trigonal ScTiN in P3m1, No. 156 was studied in r2SCAN, where its mean density of states in a window of roughly ±0.2 eV centred on E$_{F}$ equals 0.739 states/eV per atom, its average v$_{F}$ equals 2.464 10⁵ m/s, its ħω_p (directional average) equals 3.127 eV, its bare in-plane plasma frequency ω$_{p}$,ab equals 3.439 eV, its intraband plasma energy for polarisation parallel to the c axis equals 2.385 eV and its orientationally averaged ρλ figure of merit equals 15.42 10⁻¹⁶ Ω m².

WMo5N3 in P3m1 was studied in optB88-vdW, where its mean density of states in a window of roughly ±0.2 eV centred on E$_{F}$ equals 0.564 states/eV per atom.

Within BEEF-vdW, rhombohedral Ta$_{2}$W$_{3}$Ti$_{2}$ in R-3m, No. 166 is found to have a mean density of states in a window of roughly ±0.2 eV centred on E$_{F}$ of 1.272 states/eV per atom.

Within LAK, rhombohedral Ba$_{2}$Au in R-3m, No. 166 is found to have a mean density of states in a window of roughly ±0.2 eV centred on E$_{F}$ of 0.990 states/eV per atom and an average v$_{F}$ of 3.614 10⁵ m/s.

Within PBEsol, rhombohedral IrNi in R-3m, No. 166 is found to have a mean density of states in a window of roughly ±0.2 eV centred on E$_{F}$ of 1.530 states/eV per atom and an average v$_{F}$ of 3.455 10⁵ m/s.

trigonal LaAl$_{2}$SiSn in P3m1, No. 156 was studied in r2SCAN, where its mean density of states in a window of roughly ±0.2 eV centred on E$_{F}$ equals 0.373 states/eV per atom, its ħω_p (directional average) equals 4.011 eV, its bare in-plane plasma frequency ω$_{p}$,ab equals 4.801 eV, its intraband plasma energy for polarisation parallel to the c axis equals 1.473 eV, its orientationally averaged ρλ figure of merit equals 20.32 10⁻¹⁶ Ω m² and its ρ$_{0λ}$ within the basal plane equals 14.36 10⁻¹⁶ Ω m².

MgScTa in I4mm (on the lattice of MgScZr) was studied in HSE06, where its mean density of states in a window of roughly ±0.2 eV centred on E$_{F}$ equals 0.674 states/eV per atom and its average v$_{F}$ equals 3.701 10⁵ m/s.

Within HSE06, tetragonal VCo$_{3}$Ga$_{4}$ in P4/mmm, No. 123 is found to have a mean density of states in a window of roughly ±0.2 eV centred on E$_{F}$ of 0.280 states/eV per atom, an arithmetic mean of the Voigt and Reuss shear moduli of 96.30 GPa, a Hill-averaged Young's modulus of 247.3 GPa, an elastic stiffness constant C$_{11}$ of 320.6 GPa, an elastic stiffness constant C$_{12}$ of 112.4 GPa and an elastic stiffness constant C$_{13}$ of 153.4 GPa.

tetragonal CaAuMnSi$_{2}$ in I-4m2, No. 119 was studied in PBEsol, where its mean density of states in a window of roughly ±0.2 eV centred on E$_{F}$ equals 0.603 states/eV per atom, its spin polarization around the Fermi energy equals -13.29 %, its arithmetic mean of the Voigt and Reuss shear moduli equals 51.74 GPa, its Hill-averaged Young's modulus equals 131.4 GPa, its elastic stiffness constant C$_{11}$ equals 163.7 GPa and its elastic stiffness constant C$_{12}$ equals 40.68 GPa.

MgAgSn2 in P4/mmm was studied in r2SCAN, where its mean density of states in a window of roughly ±0.2 eV centred on E$_{F}$ equals 0.329 states/eV per atom, its average v$_{F}$ equals 11.03 10⁵ m/s, its ħω_p (directional average) equals 8.315 eV, its bare in-plane plasma frequency ω$_{p}$,ab equals 8.620 eV, its intraband plasma energy for polarisation parallel to the c axis equals 7.668 eV and its orientationally averaged ρλ figure of merit equals 9.514 10⁻¹⁶ Ω m².

orthorhombic Ir$_{3}$Mg in Cmmm, No. 65 (on the lattice of Ir3Zn) was studied in vdW-DF-cx, where its mean density of states in a window of roughly ±0.2 eV centred on E$_{F}$ equals 0.740 states/eV per atom and its average v$_{F}$ equals 5.209 10⁵ m/s.

tetragonal LiBaInBi$_{2}$ in I-4m2, No. 119 was studied in PBEsol+D3(BJ), where its mean density of states in a window of roughly ±0.2 eV centred on E$_{F}$ equals 0.082 states/eV per atom.

Within HSE06, hexagonal LaGaSi in P-6m2, No. 187 is found to have a mean density of states in a window of roughly ±0.2 eV centred on E$_{F}$ of 0.210 states/eV per atom and an average v$_{F}$ of 4.853 10⁵ m/s.

tetragonal AgCu$_{5}$ in P4/mmm, No. 123 (at 5 GPa) was studied in BEEF-vdW, where its mean density of states in a window of roughly ±0.2 eV centred on E$_{F}$ equals 0.301 states/eV per atom.

Within HSE06, Heusler ZrPd$_{2}$Al (+3% biaxial strain in the (001) plane, other dimensions held) (remark: doubtful: the k-mesh, or the interpolation on it, may be too coarse) is found to have a mean density of states in a window of roughly ±0.2 eV centred on E$_{F}$ of 0.544 states/eV per atom.

Within OFR2, monoclinic Sn$_{2}$As$_{2}$Te$_{5}$ in Cm, No. 8 (remark: doubtful) is found to have a mean density of states in a window of roughly ±0.2 eV centred on E$_{F}$ of 0.198 states/eV per atom.

Within PBEsol, tetragonal SrZn$_{2}$P in I-4m2, No. 119 is found to have a mean density of states in a window of roughly ±0.2 eV centred on E$_{F}$ of 0.340 states/eV per atom, an average v$_{F}$ of 5.691 10⁵ m/s, an arithmetic mean of the Voigt and Reuss shear moduli of 23.72 GPa, a Hill-averaged Young's modulus of 62.61 GPa, an elastic stiffness constant C$_{11}$ of 89.54 GPa and an elastic stiffness constant C$_{12}$ of 46.59 GPa.

Within LDA, Mg4CuSi in I422 is found to have a mean density of states in a window of roughly ±0.2 eV centred on E$_{F}$ of 0.352 states/eV per atom.

hexagonal MgRhGa in P-62m, No. 189 was studied in r2SCAN, where its mean density of states in a window of roughly ±0.2 eV centred on E$_{F}$ equals 0.358 states/eV per atom.

Within r2SCAN, monoclinic Mo$_{3}$W$_{5}$ in C2, No. 5 is found to have a mean density of states in a window of roughly ±0.2 eV centred on E$_{F}$ of 0.466 states/eV per atom.

orthorhombic Ti$_{3}$Ta in Cmcm, No. 63 was studied in WC, where its mean density of states in a window of roughly ±0.2 eV centred on E$_{F}$ equals 1.167 states/eV per atom.

Within rVV10, 1T-VS$_{2}$ in P-3m1, No. 164 (+1.12% shear strain between [11-20] and [0001]) is found to have a mean density of states in a window of roughly ±0.2 eV centred on E$_{F}$ of 0.571 states/eV per atom, an average v$_{F}$ of 3.077 10⁵ m/s, a spin polarization around the Fermi energy of 3.56 %, a largest atomic spin magnetic moment of 0.566 Bohr magnetons, an elastic strain energy of 0.104 meV/atom and a τ of 0.169 GPa.

tetragonal HfTiMo$_{2}$ in P4/mmm, No. 123 was studied in PBEsol, where its mean density of states in a window of roughly ±0.2 eV centred on E$_{F}$ equals 1.615 states/eV per atom, its average v$_{F}$ equals 3.882 10⁵ m/s, its ħω_p (directional average) equals 7.448 eV, its bare in-plane plasma frequency ω$_{p}$,ab equals 7.490 eV, its intraband plasma energy for polarisation parallel to the c axis equals 7.361 eV and its orientationally averaged ρλ figure of merit equals 4.387 10⁻¹⁶ Ω m².

Within LDA, tetragonal Y$_{3}$Ru$_{2}$Cd in P4/mmm, No. 123 is found to have a mean density of states in a window of roughly ±0.2 eV centred on E$_{F}$ of 0.654 states/eV per atom.

cubic Nb$_{3}$Ta in Fm-3m, No. 225 was studied in r2SCAN+SOC, where its mean density of states in a window of roughly ±0.2 eV centred on E$_{F}$ equals 1.431 states/eV per atom and its average v$_{F}$ equals 5.298 10⁵ m/s.

Within MS2, tetragonal MgZr$_{2}$Ge in P4/mmm, No. 123 is found to have a mean density of states in a window of roughly ±0.2 eV centred on E$_{F}$ of 0.832 states/eV per atom and an average v$_{F}$ of 3.691 10⁵ m/s.

ZrZnGa in C2/m was studied in HSE06, where its mean density of states in a window of roughly ±0.2 eV centred on E$_{F}$ equals 0.255 states/eV per atom.

Within PBEsol, trigonal TaMo$_{3}$CN$_{3}$ in P3m1, No. 156 is found to have a mean density of states in a window of roughly ±0.2 eV centred on E$_{F}$ of 0.585 states/eV per atom.

Ba in Im-3m (-1.5% biaxial strain in the (001) plane) was studied in LDA, where its mean density of states in a window of roughly ±0.2 eV centred on E$_{F}$ equals 1.258 states/eV per atom, its average v$_{F}$ equals 4.069 10⁵ m/s, its elastic strain energy equals 0.931 meV/atom and its half-trace of the in-plane stress tensor (compression negative) equals -0.186 GPa.

trigonal Sn$_{2}$S$_{2}$SeTe in P3m1, No. 156 was studied in LDA, where its mean density of states in a window of roughly ±0.2 eV centred on E$_{F}$ equals 0.298 states/eV per atom.

Within HSE12s, trigonal Hf$_{2}$Zr$_{2}$C in P-3m1, No. 164 is found to have a mean density of states in a window of roughly ±0.2 eV centred on E$_{F}$ of 0.514 states/eV per atom, an arithmetic mean of the Voigt and Reuss shear moduli of 78.01 GPa, a Hill-averaged Young's modulus of 193.1 GPa, an elastic stiffness constant C$_{11}$ of 262.3 GPa, an elastic stiffness constant C$_{12}$ of 75.70 GPa and an elastic stiffness constant C$_{13}$ of 48.66 GPa.

Within AM05, B20 NiSi in P2$_{1}$3, No. 198 (-2% biaxial strain in the (001) plane) is found to have a mean density of states in a window of roughly ±0.2 eV centred on E$_{F}$ of 0.306 states/eV per atom, an elastic strain energy of 4.874 meV/atom and a half-trace of the in-plane stress tensor (compression negative) of -3.023 GPa.